At the HSE06 on r2SCAN geometries level, an H atom (neighbours Zn at 1.68 Å (which has 4 O), Zn at 1.73 Å (4 O); nearest O at 2.52 and 2.57 Å) at interstitial H (charge -1; as H on metal; nearest metals Zn at 1.7 Å, Zn at 1.7 Å, Zn at 2.6 Å, In at 3.0 Å and Zn at 3.1 Å) in non-crystalline In-Zn oxide of metal composition In:Zn = 1:3 (remark: such values missed their lab check, which had only other elements; a learned potential made the glass; usually not the lowest form at this charge; includes a lasting rearrangement of the glass) shows a ²H NMR quadrupolar coupling parameter C_Q of 0.078 MHz and an electric field gradient asymmetry parameter of 0.08.
At the r2SCAN meta-GGA level, the $\mathrm{O_{i}}$-$\mathrm{Al_{Ge}}$ complex in Ge-I (at the measured lattice, charge -1) shows an atoms-in-molecules (AIM) charge of one germanium atom 4.4 Å from the defect's center of -0.01 e and a Ge Bader charge (mean of 2 atoms, 4.5 Å from defect centre) of -0.01 e.
According to PBEsol + Boltzmann transport with electron-phonon scattering, ScNi [Pm$\bar{3}$m] (remark: the same calculation in r2SCAN missed its lab check on Hall coefficients for a constant mean free path) has a 295 K ordinary Hall coeff. (low field, − for electrons, + for holes) of -0.348 ×10⁻¹⁰ m³/C and a phonon-limited Hall mobility μ$_H$ at 295 K of 4.3 cm²/Vs.
At the ωB97M-V//ωB97X-D3(BJ) level, the gas-phase dissociation Te(OH)(OMe)⁻ → Te(OH) + OCH3⁻ (remark: not checked against measurements) shows a dissociation energy at 0 K of 1.90 eV.
According to r2SCAN meta-GGA, zinc blende ZnO with Ti on 2.08% of the cation sites and compensating vacancies on 2.08% of the cation sites (stress-free, one quasi-random Zn46TiO48 cell) (remark: the same calculation in HSE06 missed its lab check) has a calculated E$_{gap}$ (counting any defect levels) of 1.10 eV.
According to G₀W₀@r2SCAN + r2SCAN+rVV10 relaxation energies, interstitial C in 2H-MoS2 [P63/mmc] (remark: a lower state may be missing; not converged with the cell's size; not checked against measurements) has an acceptor ionization energy (0/-1) of 0.69 eV and a (-1/-2) thermodynamic transition level above the valence band edge of 1.20 eV.
According to B3LYP-D4/C-PCM with no outer waters, the [Ru(C$_2$H$_4$NO$_2$)(H$_2$O)$_4$]2+ cation in aqueous media (octahedral, doublet, ligand bound by 1 O on N and 1 carbonyl O, protonated at amide N; ligand, in any protonation state: acetohydroxamate) has a maximum harmonic vibrational wavenumber of 3793 cm-1.
According to PBEsol ΔSCF on r2SCAN+rVV10 geometries, a surface Hf atom (bonded to 6 O, and to N of the adsorbate; 3.2 Å below the adsorbate-free surface's top heavy atom) beside intact adsorbed NMe3 on amorphous HfO2 with 6.7 OH per nm² (coverage 0.84 per nm²) (remark: its lab check passed, but had no case like this; one small patch, and a learned potential made the glass; its calibration, in a metal, may not carry over; less sure for a transition metal in a compound) has a Hf 4f7/2 binding energy (referenced to the vacuum level of the adsorbate-free surface, calibrated to one measured line) of 20.41 eV.
At the RPBE ΔSCF on r2SCAN+rVV10 geometries level, an I atom (bonded to Si, and to Ru of the surface) of intact adsorbed SiH2I2 on Ru(0001)-p(2×2)-O (θ = 1/4, hcp sites) (coverage 0.99 per nm²) (remark: its lab check passed, but had no case like this; at best metastable, as a reacted form is lower) shows an I 3d5/2 BE (vs. E$_F$, one-point calibration to experiment) of 619.45 eV.
At the r2SCAN meta-GGA level, the vacancy-mediated jump of one Ni solute atom into an adjacent vacant Cu site in Cu [Fm$\bar{3}$m] (2.53 Å jump with fractional vector 0, 0.5, 0.5) (remark: not checked against measurements) shows an activation barrier for the jump of 1.02 eV.
According to HSE06 on r2SCAN geometries, an In atom (neighbours O at 2.05, 2.15, 2.21, 2.23 and 2.56 Å; nearest metal Zn at 3.14 Å; 1.99 Å from the defect) with the most spin in its sphere at an O vacancy (charge +1; the missing O was bonded to 2 In and 1 Zn; nearest metals Zn at 1.9 Å, In at 2.0 Å, In at 2.0 Å, Ga at 3.3 Å and Zn at 3.6 Å) in non-crystalline InGaZnO$_4$ formed by cooling at 3 kelvin per picosecond (remark: not checked against measurements; a learned potential made the glass; this method's Ga and In couplings were 30 to 70% too small in two measured radicals; the isotropic part lacks core polarization; this form is never the stable one in HSE06) has an isotropic hyperfine constant A$_{iso}$ of ¹¹⁵In of 1550 MHz, a smallest-magnitude principal value of the ¹¹⁵In hyperfine tensor of 1505 MHz, an intermediate-magnitude principal value of the ¹¹⁵In hyperfine tensor of 1509 MHz and a ¹¹⁵In hyperfine interaction along the principal axis of strongest coupling of 1635 MHz.
According to transition-state theory on r2SCAN+rVV10, bis(ethylcyclopentadienyl)ruthenium adsorbed on a full inhibitor layer of butylamine (bound by BuNH2 → C4H10N* + ½ H2; 5.6 per nm²) on pristine TiN(100) (1.78 nm² cell, gas at 10 Pa) (remark: not checked against measurements; its electronic state is in doubt; with estimated vibrations) has a log10 of the equilibrium fractional coverage of the molecular (non-dissociated) precursor state at 250 °C, ignoring its reactions of -10.6.